DFT results

formula & system & theory & remark & log10 of the Ru(0001)/SiO$_2$ uptake rate ratio at 150 °C & log10 of the Ru(0001)/SiO$_2$ uptake rate ratio at 250 °C & log10 of the Ru(0001)/SiO$_2$ uptake rate ratio at 350 °C \\
\hline
bare Ru(0001) versus amorphous SiO2 with 4.1 OH per nm² & initial uptake of bis(2,4-dimethylpentadienyl)ruthenium after the inhibitor aniline (100 Pa; a full layer wherever it stays), precursor at 10 Pa & transition-state theory on rev-vdW-DF2//r2SCAN+rVV10 (no better than guessing on published processes) & this method missed its lab check on sticking probabilities; first steps on ideal surfaces, not a film's selectivity; one patch of a glass that a learned potential made; the slab has a lower form; this approach missed its lab check on selectivity; uptake on Ru(0001) may be too high; uptake on SiO2 is rough & 2.4 & 1.3 & 0.9 \\